First-principles data

freestanding (011)-oriented monoclinic ZrO2 (P21/c) thin film with a thickness of 8 cation layers, with 4 adsorbed H2O per face in a 38 Å² surface unit cell
functional: PBEsol on r2SCAN+rVV10 geometries
remark: not checked against measurements
formation energy relative to monoclinic P21/c bulk and gas-phase H2O at 0 K: -172.0 meV per cation

freestanding (112)-oriented tetragonal HfO2 (P42/nmc) thin film with a thickness of 8 cation layers, indexed with a = 3.6 Å, b = 3.6 Å, c = 5.2 Å, coverage of 1 H2O per 36 Å² on each surface
functional: PBEsol on r2SCAN+rVV10 geometries
remark: not checked against measurements; it may have no barrier to the lower form; only metastable
formation energy relative to monoclinic P21/c bulk and gas-phase H2O at 0 K: 310.8 meV per cation